[r²SCAN+U] Mg3W2O10 in P-1: shear modulus G = 58 GPa, E = 151 GPa
[DFT (r2SCAN)] NaLi3Mg4Sb4O16 in C2: shear modulus G = 54 GPa, E = 140 GPa